polar orthorhombic HfO2 (Pca21, orthorhombic), lanthanum-fluorine pair (LaHf–FO), charge +1, spin 1/2, on the O site with 3 Hf at a mean 2.10 Å, about C1 symmetry, nucleus: F with 2 Hf at 2.11 to 2.18 Å and 1 La at 2.46 Å, part of the defect, 3.41 Å from the atom with the most spin by r2SCAN on HSE06 geometries (remark: a lower, rearranged state exists; the electron may be partly the host's own; in a test radical the isotropic part was over 25% off the all-electron value) => isotropic part of the fluorine-19 hyperfine coupling 0.34 MHz, anisotropic ¹⁹F hyperfine constant b (A∥ = a + 2b) 1.25 MHz
4H-SiC (P63mc), Mg on Si's site next to interstitial F, 4H polytype, charge +1, spin 1, on the quasi-cubic site of Si, about Cs symmetry, nucleus: F with 1 C at 1.45 Å and 1 Mg at 1.78 Å, part of the defect, 2.53 Å from the atom with the most spin by r2SCAN on HSE06 geometries (remark: in a test radical the isotropic part was over 25% off the all-electron value) => isotropic part of the fluorine-19 hyperfine coupling 49.8 MHz, anisotropic ¹⁹F hyperfine constant b (A∥ = a + 2b) 21.2 MHz
zinc-blende SiGe, fluorine-boron pair (F_i–B_Si), an ordered alloy, charge -1, spin 1/2, about C3v symmetry, nucleus: F with 1 B at 1.43 Å, part of the defect, 2.2 Å from the atom with the most spin by DD-PBE0 on HSE06 geometries (remark: this charge is never the stable one; probably depends on the cell's size) => isotropic part of the fluorine-19 hyperfine coupling 350 MHz, anisotropic ¹⁹F hyperfine constant b (A∥ = a + 2b) 16.5 MHz, net spin within the atom's Voronoi cell 0.031 electrons